O substituting for N (next to 3 Mo and 3 V) in V3Mo5N8 (space group P-3m1) (1 in 16) was studied in r²SCAN, where its mean density of states in a window of roughly ±0.4 eV centred on EF equals 0.449 states/eV per atom.

A V(Sc)⁰ center (site 3 of 3) in Sc5NO5 (space group C2/m) (33-site supercell) was studied in GGA-PBEsol, where its mean density of states in a window of roughly ±0.4 eV centred on EF equals 0.191 states/eV per atom.

Within HSE12, BaMgPb (space group P4/nmm) is found to have a mean density of states in a window of roughly ±0.4 eV centred on EF of 0.091 states/eV per atom.

A neutral Ta-on-Nb antisite in Ca3TaNb3N8 (space group R-3m) (30-atom cell) was studied in HSEsol, where its mean density of states in a window of roughly ±0.4 eV centred on EF equals 0.197 states/eV per atom.

TaTi2Sn2Se10 (space group P3m1) was studied in SCAN+rVV10, where its mean density of states in a window of roughly ±0.4 eV centred on EF equals 0.289 states/eV per atom.

A Sn(Al) center in RuNiGaAl (space group Pmmm) (1 out of 8) was studied in HISS, where its mean density of states in a window of roughly ±0.4 eV centred on EF equals 0.187 states/eV per atom.

Rb2CoS2 (space group Ibam) was studied in optB88-vdW (remark: not the ground state), where its mean density of states in a window of roughly ±0.4 eV centred on EF equals 0.634 states/eV per atom, its near-EF spin polarization equals -72.12 % and its largest on-site spin moment equals 2.157 μ_B.

Within GGA-PBEsol, a Ti(Sn)⁰ center in Ti2Sn (space group I4/mmm) (27-site supercell) is found to have a mean density of states in a window of roughly ±0.4 eV centred on EF of 1.079 states/eV per atom.